DFT results

When MgSb2O6 [P42/mnm] is calculated with HSE06, the lattice thermal conductivity in its best direction at 300 K by the Boltzmann equation in HSE06 is 32.16 W/(m K).
We ran HSE06 on orthorhombic magnesium tin nitride and found that its lattice thermal conductivity in its best direction at 300 K by the Boltzmann equation in HSE06 is 47.57 W/(m K) and its rise in the lattice thermal conductivity in HSE06 at 300 K with one isotope of each element is 10.0 %.
When Mg2SiO4 (Pnma) is measured, the thermal conductivity is 3.3 W/(m K) (forsterite, ceramic). When forsterite (Mg2SiO4) [Pnma] (temperature: 300) is calculated with HSE06, the lattice thermal conductivity in its best direction at 300 K by the Boltzmann equation in HSE06 is 12.17 W/(m K), the mean lattice thermal conductivity with one isotope of each element at 300 K by the Boltzmann equation in HSE06 is 9.64 W/(m K), the share of the heat-carrying phonons' scattering that is by four-phonon collisions at 300 K by the Boltzmann equation in HSE06 is 4.7 %, the free path beyond which half of the heat is carried at 300 K by the Boltzmann equation in HSE06 is 25.0 nm, the lattice thermal conductivity along a at 300 K by the Boltzmann equation in HSE06 is 5.60 W/(m K) and the lattice thermal conductivity along b at 300 K by the Boltzmann equation in HSE06 is 10.64 W/(m K).
When BaGe<sub>3</sub>O<sub>4</sub> [P-62c] (temperature: 300) is calculated with HSE06, the lattice thermal conductivity in its best direction at 300 K by the Boltzmann equation in HSE06 is 12.34 W/(m K), the mean lattice thermal conductivity with one isotope of each element at 300 K by the Boltzmann equation in HSE06 is 5.79 W/(m K), the share of the heat-carrying phonons' scattering that is by four-phonon collisions at 300 K by the Boltzmann equation in HSE06 is 5.5 %, the free path beyond which half of the heat is carried at 300 K by the Boltzmann equation in HSE06 is 58.9 nm, the lattice thermal conductivity along a at 300 K by the Boltzmann equation in HSE06 is 2.44 W/(m K) and the lattice thermal conductivity along b at 300 K by the Boltzmann equation in HSE06 is 2.44 W/(m K).
When CuTlF<sub>6</sub> [R-3] (temperature: 300) is calculated with HSE06 (remark: without scattering by spins), the lattice thermal conductivity in its best direction at 300 K by the Boltzmann equation in HSE06 is 5.38 W/(m K), the mean lattice thermal conductivity with one isotope of each element at 300 K by the Boltzmann equation in HSE06 is 4.25 W/(m K), the lattice thermal conductivity along a at 300 K by the Boltzmann equation in HSE06 is 3.69 W/(m K), the lattice thermal conductivity along b at 300 K by the Boltzmann equation in HSE06 is 3.69 W/(m K) and the lattice thermal conductivity along c at 300 K by the Boltzmann equation in HSE06 is 5.38 W/(m K).
We ran HSE06+D3 on ilmenite-type magnesium metagermanate [R-3] (temperature: 300) and found that its lattice thermal conductivity in its best direction at 300 K by the Boltzmann equation in HSE06 is 20.99 W/(m K), its mean lattice thermal conductivity with one isotope of each element at 300 K by the Boltzmann equation in HSE06 is 20.22 W/(m K), its share of the heat-carrying phonons' scattering that is by four-phonon collisions at 300 K by the Boltzmann equation in HSE06 is 2.7 %, its free path beyond which half of the heat is carried at 300 K by the Boltzmann equation in HSE06 is 76.9 nm, its lattice thermal conductivity along a at 300 K by the Boltzmann equation in HSE06 is 20.99 W/(m K) and its lattice thermal conductivity along b at 300 K by the Boltzmann equation in HSE06 is 20.99 W/(m K).
When chalcopyrite silver aluminum disulfide [I-42d] (temperature: 300) is calculated with HSE06, the lattice thermal conductivity in its best direction at 300 K by the Boltzmann equation in HSE06 is 1.50 W/(m K), the mean lattice thermal conductivity with one isotope of each element at 300 K by the Boltzmann equation in HSE06 is 1.46 W/(m K), the share of the heat-carrying phonons' scattering that is by four-phonon collisions at 300 K by the Boltzmann equation in HSE06 is 28.8 %, the free path beyond which half of the heat is carried at 300 K by the Boltzmann equation in HSE06 is 26.7 nm, the lattice thermal conductivity along a at 300 K by the Boltzmann equation in HSE06 is 1.50 W/(m K) and the lattice thermal conductivity along b at 300 K by the Boltzmann equation in HSE06 is 1.50 W/(m K).
When hafnium germanate (HfGeO<sub>4</sub>) [I4<sub>1</sub>/a] is calculated with HSE06, the lattice thermal conductivity in its best direction at 300 K by the Boltzmann equation in HSE06 is 13.75 W/(m K).
We ran HSE06 on HgCu<sub>2</sub>SiSe<sub>3</sub>S [Cm] (temperature: 300) and found that its lattice thermal conductivity in its best direction at 300 K by the Boltzmann equation in HSE06 is 1.56 W/(m K), its mean lattice thermal conductivity with one isotope of each element at 300 K by the Boltzmann equation in HSE06 is 1.46 W/(m K), its share of the heat-carrying phonons' scattering that is by four-phonon collisions at 300 K by the Boltzmann equation in HSE06 is 22.8 %, its free path beyond which half of the heat is carried at 300 K by the Boltzmann equation in HSE06 is 83.0 nm, its lattice thermal conductivity along a at 300 K by the Boltzmann equation in HSE06 is 1.56 W/(m K) and its lattice thermal conductivity along b at 300 K by the Boltzmann equation in HSE06 is 1.52 W/(m K).
When ordered ZnSn<sub>0.5</sub>Ge<sub>0.5</sub>P<sub>2</sub> [I-4] is calculated with HSE06, the lattice thermal conductivity in its best direction at 300 K by the Boltzmann equation in HSE06 is 33.00 W/(m K).
When wurtzite-derived Zn<sub>2</sub>PN<sub>3</sub> (temperature: 300) is calculated with HSE06, the lattice thermal conductivity in its best direction at 300 K by the Boltzmann equation in HSE06 is 32.44 W/(m K), the mean lattice thermal conductivity with one isotope of each element at 300 K by the Boltzmann equation in HSE06 is 30.70 W/(m K), the share of the heat-carrying phonons' scattering that is by four-phonon collisions at 300 K by the Boltzmann equation in HSE06 is 5.0 %, the free path beyond which half of the heat is carried at 300 K by the Boltzmann equation in HSE06 is 310.3 nm, the lattice thermal conductivity along a at 300 K by the Boltzmann equation in HSE06 is 29.17 W/(m K) and the lattice thermal conductivity along b at 300 K by the Boltzmann equation in HSE06 is 26.46 W/(m K).
We ran HSE06 on zinc-blende ZnS [F-43m] and found that its lattice thermal conductivity in its best direction at 300 K by the Boltzmann equation in HSE06 is 35.46 W/(m K) and its rise in the lattice thermal conductivity in HSE06 at 300 K with one isotope of each element is 11.55 %.
When Pb<sub>4</sub>Rb<sub>2</sub>O<sub>7</sub> [P-1] (temperature: 300) is calculated with HSE06, the lattice thermal conductivity in its best direction at 300 K by the Boltzmann equation in HSE06 is 2.89 W/(m K), the mean lattice thermal conductivity with one isotope of each element at 300 K by the Boltzmann equation in HSE06 is 1.59 W/(m K), the share of the heat-carrying phonons' scattering that is by four-phonon collisions at 300 K by the Boltzmann equation in HSE06 is 9.3 %, the free path beyond which half of the heat is carried at 300 K by the Boltzmann equation in HSE06 is 21.4 nm, the lattice thermal conductivity along a at 300 K by the Boltzmann equation in HSE06 is 2.89 W/(m K) and the lattice thermal conductivity along b at 300 K by the Boltzmann equation in HSE06 is 0.94 W/(m K).
We ran HSE06 on RuZrBiO<sub>6</sub> [P312] (temperature: 300) (remark: without scattering by spins) and found that its lattice thermal conductivity in its best direction at 300 K by the Boltzmann equation in HSE06 is 1.47 W/(m K), its mean lattice thermal conductivity with one isotope of each element at 300 K by the Boltzmann equation in HSE06 is 1.42 W/(m K), its lattice thermal conductivity along a at 300 K by the Boltzmann equation in HSE06 is 1.47 W/(m K), its lattice thermal conductivity along b at 300 K by the Boltzmann equation in HSE06 is 1.47 W/(m K) and its lattice thermal conductivity along c at 300 K by the Boltzmann equation in HSE06 is 1.31 W/(m K).
When ZrCuSiAs-type ZnLaAsO is calculated with HSE06, the lattice thermal conductivity in its best direction at 300 K by the Boltzmann equation in HSE06 is 7.82 W/(m K).
When BaMgO2 [P3121] is calculated with HSE06, the lattice thermal conductivity in its best direction at 300 K by the Boltzmann equation in HSE06 is 4.03 W/(m K).
When ordered Mg<sub>0.5</sub>Hg<sub>0.5</sub>GeP<sub>2</sub> [I-4] (temperature: 300) is calculated with HSE06, the lattice thermal conductivity in its best direction at 300 K by the Boltzmann equation in HSE06 is 7.38 W/(m K), the mean lattice thermal conductivity with one isotope of each element at 300 K by the Boltzmann equation in HSE06 is 7.29 W/(m K), the share of the heat-carrying phonons' scattering that is by four-phonon collisions at 300 K by the Boltzmann equation in HSE06 is 14.0 %, the free path beyond which half of the heat is carried at 300 K by the Boltzmann equation in HSE06 is 186.6 nm, the lattice thermal conductivity along a at 300 K by the Boltzmann equation in HSE06 is 7.38 W/(m K) and the lattice thermal conductivity along b at 300 K by the Boltzmann equation in HSE06 is 7.38 W/(m K).
We ran HSE06 on AlScCO [R-3m] (temperature: 300, grain: 1) and found that its lattice thermal conductivity in its best direction at 300 K by the Boltzmann equation in HSE06 is 20.71 W/(m K), its mean lattice thermal conductivity with one isotope of each element at 300 K by the Boltzmann equation in HSE06 is 19.67 W/(m K), its share of the heat-carrying phonons' scattering that is by four-phonon collisions at 300 K by the Boltzmann equation in HSE06 is 4.4 %, its free path beyond which half of the heat is carried at 300 K by the Boltzmann equation in HSE06 is 56.1 nm, its lattice thermal conductivity along a at 300 K by the Boltzmann equation in HSE06 is 20.71 W/(m K) and its lattice thermal conductivity along b at 300 K by the Boltzmann equation in HSE06 is 20.71 W/(m K).
When spinel zinc gallium oxide [Fd-3m] is calculated with HSE06, the lattice thermal conductivity in its best direction at 300 K by the Boltzmann equation in HSE06 is 23.29 W/(m K).
When GaCdSbS [Pmn2<sub>1</sub>] (temperature: 300) is calculated with HSE06, the lattice thermal conductivity in its best direction at 300 K by the Boltzmann equation in HSE06 is 9.84 W/(m K), the mean lattice thermal conductivity with one isotope of each element at 300 K by the Boltzmann equation in HSE06 is 8.84 W/(m K), the share of the heat-carrying phonons' scattering that is by four-phonon collisions at 300 K by the Boltzmann equation in HSE06 is 13.8 %, the free path beyond which half of the heat is carried at 300 K by the Boltzmann equation in HSE06 is 168.9 nm, the lattice thermal conductivity along a at 300 K by the Boltzmann equation in HSE06 is 9.84 W/(m K) and the lattice thermal conductivity along b at 300 K by the Boltzmann equation in HSE06 is 7.24 W/(m K).
We ran HSE06 on kesterite ZnAg<sub>2</sub>GeS<sub>4</sub> [I-4] (temperature: 300) and found that its lattice thermal conductivity in its best direction at 300 K by the Boltzmann equation in HSE06 is 1.16 W/(m K), its mean lattice thermal conductivity with one isotope of each element at 300 K by the Boltzmann equation in HSE06 is 1.12 W/(m K), its share of the heat-carrying phonons' scattering that is by four-phonon collisions at 300 K by the Boltzmann equation in HSE06 is 28.4 %, its free path beyond which half of the heat is carried at 300 K by the Boltzmann equation in HSE06 is 36.1 nm, its lattice thermal conductivity along a at 300 K by the Boltzmann equation in HSE06 is 1.16 W/(m K) and its lattice thermal conductivity along b at 300 K by the Boltzmann equation in HSE06 is 1.16 W/(m K).
When ordered Ge<sub>0.125</sub>Si<sub>0.875</sub> [P-43m] (temperature: 300) is calculated with HSE06, the lattice thermal conductivity in its best direction at 300 K by the Boltzmann equation in HSE06 is 70.88 W/(m K), the mean lattice thermal conductivity with one isotope of each element at 300 K by the Boltzmann equation in HSE06 is 78.97 W/(m K), the share of the heat-carrying phonons' scattering that is by four-phonon collisions at 300 K by the Boltzmann equation in HSE06 is 5.0 %, the free path beyond which half of the heat is carried at 300 K by the Boltzmann equation in HSE06 is 362.6 nm, the lattice thermal conductivity along a at 300 K by the Boltzmann equation in HSE06 is 70.88 W/(m K) and the lattice thermal conductivity along b at 300 K by the Boltzmann equation in HSE06 is 70.88 W/(m K).
We ran HSE06 on GaGeO3 [P-31m] (temperature: 300) and found that its lattice thermal conductivity in its best direction at 300 K by the Boltzmann equation in HSE06 is 28.71 W/(m K), its mean lattice thermal conductivity with one isotope of each element at 300 K by the Boltzmann equation in HSE06 is 26.39 W/(m K), its share of the heat-carrying phonons' scattering that is by four-phonon collisions at 300 K by the Boltzmann equation in HSE06 is 3.1 %, its free path beyond which half of the heat is carried at 300 K by the Boltzmann equation in HSE06 is 187.8 nm, its lattice thermal conductivity along a at 300 K by the Boltzmann equation in HSE06 is 28.71 W/(m K) and its lattice thermal conductivity along b at 300 K by the Boltzmann equation in HSE06 is 28.71 W/(m K).
We ran HSE06 on dysprosium orthotantalate (DyTaO<sub>4</sub>) [P2/c] and found that its lattice thermal conductivity in its best direction at 300 K by the Boltzmann equation in HSE06 is 7.68 W/(m K).